DFT results

Compound	Space group	System	Theory	Remark	Result
VCl3	R-3	two-dimensional structure, 2 layers	PBE+D3(BJ)	-	density of states within about 0.2 eV of the Fermi level 0.965 states/eV per atom; spin polarisation near the Fermi level 100 %; largest spin moment on one atom 1.851 μB
AlVSe4	P2/m	two-dimensional structure, 1 layer	optB86b-vdW	doubtful	density of states within about 0.2 eV of the Fermi level 0.393 states/eV per atom
LuScSbBi	R3m	-	PW91	-	density of states within about 0.2 eV of the Fermi level 0.175 states/eV per atom; mean Fermi velocity 6.593 10⁵ m/s
Mo3CrN4	P-6m2	(11-20) surface plane, 4.2 Å film	DFT-r2SCAN	doubtful	density of states within about 0.2 eV of the Fermi level 0.406 states/eV per atom
TiNbC2	R-3m	(10-10) surface plane, 5.4 Å film	DFT-PBEsol	-	density of states within about 0.2 eV of the Fermi level 0.620 states/eV per atom
NaZnSb	P4/nmm	-	RPBE	-	density of states within about 0.2 eV of the Fermi level 0.065 states/eV per atom
VWSi4	C2/m	(100) surface plane, 11.8 Å film	DFT-PBE	-	density of states within about 0.2 eV of the Fermi level 0.643 states/eV per atom
Au	Fm-3m	(110) surface, 4.3 Å film	DFT-PBE	-	density of states within about 0.2 eV of the Fermi level 0.387 states/eV per atom
ScAg	-	(110)-oriented film, about 10 Å thick	DFT-PBEsol	-	density of states within about 0.2 eV of the Fermi level 1.088 states/eV per atom
Ag2Cu2Al	I4mm	(110) surface plane, 4.2 Å film	DFT-PBEsol	-	density of states within about 0.2 eV of the Fermi level 0.475 states/eV per atom
Hf4CN3	R-3m	(11-20) surface plane, 4.8 Å film	DFT-r2SCAN	-	density of states within about 0.2 eV of the Fermi level 0.491 states/eV per atom
MgAl2Si2	-	(11-20)-oriented film, about 8 Å thick (on the ordered crystal's own axes)	DFT-PBE	-	density of states within about 0.2 eV of the Fermi level 0.120 states/eV per atom
TiSiGe	F222	-	DFT-PBE	-	density of states within about 0.2 eV of the Fermi level 0.374 states/eV per atom
Ti2CuAl	Pmmm	(110) surface plane, 6.9 Å film	DFT-r2SCAN	-	density of states within about 0.2 eV of the Fermi level 1.034 states/eV per atom
γ-TiAl	P4/mmm	(101) surface, 13.9 Å film	WC	-	density of states within about 0.2 eV of the Fermi level 1.117 states/eV per atom
C49 TiSi2	Cmcm	(001) surface, 8.9 Å film	PW91	-	density of states within about 0.2 eV of the Fermi level 0.348 states/eV per atom